DFT results

1. Fr2ZnF5 (P4/mmm): PET-MAD-S 1.6 (machine-learned potential) volume 20.5 Å³ per atom
2. FeNi3Al4 (P4/mmm): EAM (force field) volume 13.3 Å³ per atom